DFT results

With HSE06, we obtain for a neutral Te vacancy (next to 5 Pb and 1 Sn) in Pb4SnSe2Te3 [Cm] (30-atom cell) a calculated largest gap near EF of 0.632 eV and a calculated energy separation between the highest filled and lowest empty states of 0.632 eV. Calculations on iridium replacing silicon in CdI2-type silicon(IV) sulfide (substituted fraction x = 1/9) with rVV10 yield a calculated largest gap near EF of 1.330 eV and a calculated energy separation between the highest filled and lowest empty states of 0.000 eV. With HSE06, we obtain for silicon replacing phosphorus (site 1 of 2) in SrP [P-62m] (substituted fraction x = 1/18) a calculated largest gap near EF of 0.547 eV, a calculated energy separation between the highest filled and lowest empty states of 0.000 eV, a total spin moment ms of the cell of 1 μ_B and a maximum spin magnetic moment on a single atom of 0.180 μ_B. Calculations on manganese replacing germanium in α-germanium(II) selenide [Pnma] (substituted fraction x = 1/16) with evGW0@r2SCAN yield a calculated largest gap near EF of 1.343 eV and a calculated energy separation between the highest filled and lowest empty states of 1.343 eV. When undoped GeSe (orthorhombic, Pnma) is measured, the band gap is 1.1 eV (indirect). With LC-ωPBE, we obtain for fluorine replacing oxygen (site 4 of 4) in Dion–Jacobson CsBiNb2O7 (substituted fraction x = 1/28) (remark: doubtful: the run may have ended in a false, metastable or unconverged electronic or spin state) a calculated largest gap near EF of 6.159 eV, a calculated energy separation between the highest filled and lowest empty states of 0.000 eV, a total spin moment ms of the cell of 0.000 μ_B and a maximum spin magnetic moment on a single atom of 0.000 μ_B. With HSE06, we obtain for gallium replacing indium in AgZnInSe3 [Cm] (substituted fraction x = 1/6) a calculated largest gap near EF of 0.966 eV and a calculated energy separation between the highest filled and lowest empty states of 0.966 eV. With HSE06, we obtain for a neutral arsenic-on-gallium antisite defect (site 7 of 7) in Ga7P4As3 [Cm] (calculated in a cell of 42 atoms) a calculated largest gap near EF of 0.728 eV and a calculated energy separation between the highest filled and lowest empty states of 0.728 eV. Calculations on Rb2KRhF6 [Fm-3m] with N12 yield a calculated largest gap near EF of 2.255 eV and a calculated energy separation between the highest filled and lowest empty states of 2.255 eV. With LDA, we obtain for neutral hydrogen in an interstitial position in Al2AsSb [Pmm2] (calculated in a cell of 48 atoms) a calculated largest gap near EF of 0.337 eV and a calculated energy separation between the highest filled and lowest empty states of 0.000 eV. Calculations on neutral argon in an interstitial position in CsCuSe4 [P2_12_12_1] (calculated in a cell of 48 atoms) with PBEsol yield a calculated largest gap near EF of 0.737 eV and a calculated energy separation between the highest filled and lowest empty states of 0.737 eV. Calculations on NaPbIrH6 [F-43m] with HISS yield a calculated largest gap near EF of 3.329 eV and a calculated energy separation between the highest filled and lowest empty states of 3.329 eV. With DD-RSH-CAM, we obtain for HgO [P3221] a calculated largest gap near EF of 3.207 eV and a calculated energy separation between the highest filled and lowest empty states of 3.207 eV. Measurements on HgO (montroydite, Pnma) find a band gap of 1.9 eV. With GW (G0W0 from HSE06), we obtain for lead replacing barium (8-fold site) in Ba2Sc2O5 [P4/mmm] (substituted fraction x = 1/8) a calculated largest gap near EF of 3.439 eV and a calculated energy separation between the highest filled and lowest empty states of 3.439 eV. With HSE06, we obtain for Al substituting for Hg (site 3 of 3) in MgCd4Hg3S8 [P3m1] (1 in 9) a calculated largest gap near EF of 1.080 eV and a calculated energy separation between the highest filled and lowest empty states of 0.000 eV. Calculations on arsenic replacing sulfur in CuAlSTe [I2_12_12_1] (substituted fraction x = 1/8) with HSE06 yield a calculated largest gap near EF of 1.524 eV and a calculated energy separation between the highest filled and lowest empty states of 0.000 eV. Calculations on neutral lithium in an interstitial position in Ca2GeP2 [Cmc2_1] (calculated in a cell of 30 atoms) with HSE06 yield a calculated largest gap near EF of 0.606 eV and a calculated energy separation between the highest filled and lowest empty states of 0.000 eV. Calculations on KMnCO3F [P-6c2] with HSE06 (remark: not the ground state) yield a calculated largest gap near EF of 4.458 eV, a calculated energy separation between the highest filled and lowest empty states of 4.458 eV and a maximum spin magnetic moment on a single atom of 4.412 μ_B. With HISS, we obtain for As substituting for O in MgSeO4 [I-4] (1 in 16) a calculated largest gap near EF of 2.600 eV, a calculated energy separation between the highest filled and lowest empty states of 2.600 eV, a total spin moment ms of the cell of 1 μ_B and a maximum spin magnetic moment on a single atom of 0.467 μ_B. With B1WC, we obtain for In3P2Sb [P3m1] a calculated largest gap near EF of 0.341 eV and a calculated energy separation between the highest filled and lowest empty states of 0.341 eV. Calculations on Mg2SeTe [R3m] with HSE06 yield a calculated largest gap near EF of 2.608 eV and a calculated energy separation between the highest filled and lowest empty states of 2.608 eV. With PBEsol, we obtain for Sc substituting for Hf (site 2 of 2) in Sr3CaHf4O12 [Pm] (1 in 8) (remark: doubtful: the moment doesn't fit the electron count, so bands are partly filled on this k-mesh) a calculated largest gap near EF of 4.224 eV and a calculated energy separation between the highest filled and lowest empty states of 0.000 eV. Calculations on antimony replacing tellurium in Cd5S3Te2 [Cm] (substituted fraction x = 1/6) with HSE06 (remark: doubtful: a missing or small moment may come from starting with too little spin, or none) yield a calculated largest gap near EF of 0.432 eV, a calculated energy separation between the highest filled and lowest empty states of 0.000 eV, a total spin moment ms of the cell of 0.000 μ_B and a maximum spin magnetic moment on a single atom of 0.000 μ_B. In experiments on CdS0.6Te0.4 (alloy), the optical gap is 1.54 eV (film, direct allowed transition, Tauc plot). Calculations on nitrogen replacing oxygen in Na2LaO6I [R-3] (substituted fraction x = 1/18) with DSH yield a calculated largest gap near EF of 4.615 eV, a calculated energy separation between the highest filled and lowest empty states of 4.615 eV, a total spin moment ms of the cell of 1 μ_B and a maximum spin magnetic moment on a single atom of 0.618 μ_B. Calculations on cadmium replacing zinc in Mg2ZnO3 [P4/mmm] (substituted fraction x = 1/8) with HSEsol yield a calculated largest gap near EF of 3.316 eV and a calculated energy separation between the highest filled and lowest empty states of 3.316 eV. With LC-ωPBE, we obtain for cupric molybdate-III (remark: not the ground state) a calculated largest gap near EF of 7.523 eV, a calculated energy separation between the highest filled and lowest empty states of 7.523 eV and a maximum spin magnetic moment on a single atom of 0.754 μ_B. With LDA, we obtain for a sheet of SrHI a calculated largest gap near EF of 3.857 eV and a calculated energy separation between the highest filled and lowest empty states of 3.857 eV. With r2SCAN+D4, we obtain for Ga substituting for Cd in CdCN2 [R-3m] (6.25% Ga) a calculated largest gap near EF of 2.501 eV and a calculated energy separation between the highest filled and lowest empty states of 0.000 eV. Calculations on a neutral tellurium-on-selenium antisite defect in K2Sb2SeTe3 [P1] (calculated in a cell of 32 atoms) with HSE06 yield a calculated largest gap near EF of 1.300 eV and a calculated energy separation between the highest filled and lowest empty states of 1.300 eV. Calculations on neutral fluorine in an interstitial position in RbHgBiBr6 [P312] (calculated in a cell of 27 atoms) with HSE06 yield a calculated largest gap near EF of 2.107 eV, a calculated energy separation between the highest filled and lowest empty states of 1.173 eV, a total spin moment ms of the cell of 1 μ_B and a maximum spin magnetic moment on a single atom of 0.336 μ_B. With HSE06+SOC, we obtain for scandium replacing barium in LiBaP [P-6m2] (substituted fraction x = 1/8) a calculated largest gap near EF of 0.856 eV, a total spin moment ms of the cell of 1 μ_B, a maximum spin magnetic moment on a single atom of 0.454 μ_B and a max. abs. orbital moment on a single atom of 0.735 μ_B. With LDA, we obtain for cadmium replacing indium in InAlSb2 [R3m] (biaxial ε∥ = -1% in (0001) ({111} in cubic indices), 1/7 substitution) a calculated largest gap near EF of 0.520 eV and a calculated energy separation between the highest filled and lowest empty states of 0.000 eV. Calculations on a neutral Ga vacancy in TiGaF5 [C2/c] (28-atom cell) with HSE06 yield a calculated largest gap near EF of 2.992 eV, a calculated energy separation between the highest filled and lowest empty states of 1.962 eV, a total spin moment ms of the cell of 1 μ_B and a maximum spin magnetic moment on a single atom of 0.231 μ_B.